Calculated properties

compound & space group & system & functional & DOS within ~0.4 eV of EF [states/eV per atom] \\
\hline
WAl12 & Im-3 & Mo substituting for W, 1 in 4 & GGA-PBEsol & 0.335 \\